Simulation summary

[HSE06 ΔSCF on r2SCAN+rVV10 geometries] pristine am-InGaZnO₄ surface, surface Zn atom (bonded to 3 O, and to F of the adsorbate; 1.6 Å below the adsorbate-free surface's top heavy atom) beside reacted NF3 (split into NO (with O from the slab, on O), F (on In and Zn) and 2 × F (on Ga)), coverage = 0.86/nm2 (remark: its lab check passed, but had no case like this; one small patch, and a learned potential made the glass; its calibration, in a metal, may not carry over; other products may be lower): E_B(Zn 2p3/2) (adsorbate-free surface E_vac = 0, calibrated to one experimental line) = 1028.29 eV
[r2SCAN ΔSCF on r2SCAN+rVV10 geometries] β-Si₃N₄ (0001) facet functionalized with NH₂ at 6.0/nm² and NH at 6.0/nm², Zn atom (in C2H5Zn; bonded to C, and to 2 N of the surface) of the adsorbed product of the step N-H* + ZnEt2 → N-ZnEt* + C2H6, coverage = 0.67/nm2 (remark: its lab check passed, but had no case like this; its calibration, in a metal, may not carry over; the product may have lower forms): E_B(Zn 2p3/2) (adsorbate-free surface E_vac = 0, calibrated to one experimental line) = 1025.36 eV
[PBEsol ΔSCF on r2SCAN+rVV10 geometries] hydroxylated (0001) surface of wurtzite ZnO with 5.6 bridging OH groups per nm², surface Zn atom (bonded to 3 O; 1.6 Å below the adsorbate-free surface's top heavy atom; one of 2 alike) beside intact adsorbed aniline, coverage = 0.92/nm2 (remark: the slab has an unscreened polarization field; the slab's own field lowers the top's lines by roughly 0.2 eV against the substrate's; its calibration, in a metal, may not carry over; a bond of the surface opens): E_B(Zn 2p3/2) (adsorbate-free surface E_vac = 0, calibrated to one experimental line) = 1024.73 eV
[PBEsol ΔSCF on r2SCAN+rVV10 geometries] clean Si(100)-p(2×2) with buckled dimers, Zn atom (in CH3Zn; bonded to C, and to Si of the surface) of reacted ZnMe2 (split into CH3Zn (on Si) and CH3 (on Si)), coverage = 0.85/nm2 (remark: its lab check passed, but had no case like this; its calibration, in a metal, may not carry over; other products may be lower): E_B(Zn 2p3/2) (adsorbate-free surface E_vac = 0, calibrated to one experimental line) = 1027.25 eV
[RPBE ΔSCF on r2SCAN+rVV10 geometries] gaseous diisopropylzinc (Zn(iPr)2), Zn atom (bonded to 2 C), molecule in vacuo (remark: its lab check passed, but lacked some of these elements; its calibration, in a metal, may not carry over): Zn 2p3/2 binding energy (referenced to the vacuum level, calibrated to one measured line) = 1028.11 eV